Calculated properties

HSE gives TaNbN2 [Pmm2] (remark: doubtful: it includes the strain energy of another functional's geometry) an enthalpy of formation of -1.3 eV per atom.